crystal	space group	system	functional	remark	result
cubic CdZn3S4	P-43m, #215	Cd-site vacancy	r²SCAN with HSE06 band edges	further charges may be stable	number of unpaired spins in charge state +3 1; number of unpaired spins in charge state +2 0.00; number of unpaired spins in charge state 0 0.00; number of unpaired spins in charge state -1 1; number of unpaired spins in charge state -2 0.00
monoclinic Sr5Ge2N6	C2/c, #15	Ge-on-N antisite, 8f lattice site located at 0.22, 0.07, 0.44	r²SCAN with HSE06 band edges	further charges may be stable	emission FWHM at 300 K for hole capture in charge state -1 0.43 eV
chalcopyrite zinc tin nitride	-	Sn-site vacancy, in equilibrium with the host's decomposition products	r²SCAN with HSE06 band edges	further charges may be stable	formation energy E_f of the defect with charge +2 for a Fermi level at the top of the valence band 3.21 eV; formation energy E_f of the defect with charge +1 for a Fermi level at the top of the valence band 4.35 eV
orthorhombic Bi3B5O12	Pnma, #62	-	DFT-HSE06	-	theoretical monolayer band gap 5.02 eV